{"compound": "In-Ga-Zn oxide (amorphous, 2:1:3 metal atomic ratio)", "system": "Ga atom (bonded to 4 O; 2.67 Å from the defect) at interstitial H (charge -1; as a hydroxyl; nearest metals Zn at 2.5 Å, Zn at 2.5 Å, In at 2.7 Å, Ga at 2.7 Å and Zn at 3.2 Å)", "method": "HSE06 on r2SCAN geometries", "remark": "such values missed their lab check; a learned potential made the glass; it may ionize in a larger cell; metals trap two of the electrons, and in HSE06 such forms are almost never as stable as charge +1", "gallium-71 quadrupolar coupling C_Q [MHz]": -24.4}
{"compound": "Ga-Zn-O in the amorphous phase (Ga:Zn at. ratio 5:1)", "system": "Ga atom (bonded to 4 O; 3.75 Å from the defect) at an O vacancy holding two H (charge 0; as two H on metals; the missing O was bonded to 3 Ga; nearest metals Ga at 1.8 Å, Ga at 2.1 Å, Ga at 2.2 Å, Ga at 3.1 Å and Zn at 3.4 Å)", "method": "r2SCAN", "remark": "such values missed their lab check; a learned potential made the glass", "gallium-71 quadrupolar coupling C_Q [MHz]": -16.3, "quadrupole asymmetry parameter η": 0.72}